According to r2SCAN meta-GGA, the (110) surface of RbK4F5 [C2/m] (10.8 Å film) has an ionization potential (IP) of 5.6 eV.

At the GGA-PBEsol level, VW3Cr4 [P4/mmm, tetragonal] shows a volume per atom of 13 Å³/atom.

According to SCAN, a neutral In vacancy in Ni3InSnS2 [R-3m] (28-atom cell, from the pure elements) (remark: doubtful: it includes the strain energy of another functional's geometry) has a ΔEf of 1.5 eV.

At the HSE06 hybrid DFT level, the (100) surface of Tl2MnSnTe4 [I-42m] (12.6 Å film) (remark: not the ground state) shows an ionization potential (IP) of 5.7 eV.